Compound & Case & Method & Remark & Result \\
\hline
bare Co(0001) & surface Co atom (bonded to 9 Co, and to Cl of the adsorbate; 0.1 Å above the adsorbate-free surface's top heavy atom; one of 6 alike) beside intact adsorbed TiCl4, coverage 1.19 per nm² & RPBE ΔSCF on r²SCAN+rVV10 geometries & its lab check passed, but had no case like this; about the mean of a spin-split line & Co 2p3/2 relative binding energy (substrate line set to zero) -0.24 eV \\
clean CoSi$_2$(111) with the surface stacking sequence Si/Co/Si & surface Co atom (bonded to 7 Si, and to Al of the adsorbate; 0.6 Å below the adsorbate-free surface's top heavy atom) beside intact adsorbed Al(NMe2)3, coverage 0.91 × 10¹⁴ cm⁻² & r²SCAN ΔSCF on r²SCAN+rVV10 geometries & its lab check passed, but had no case like this & Co 2p3/2 relative binding energy (substrate line set to zero) 0.03 eV; initial-state term of ΔE$_B$(Co 2p3/2) relative to the substrate line 0.06 eV; final-state contribution to the Co 2p3/2 core-level shift relative to the substrate peak -0.03 eV \\